* Al$_{7}$BN$_{8}$ (#8), tantalum at the aluminum position, ordered alloy, Wyckoff position 4b, coordinated by 4 N at an average distance of 1.90 Å: HSE shortest Ta–N separation, defect charge -2 2.02 angstrom, magnitude of the Ta displacement from its lattice site for defect charge -2 0.20 angstrom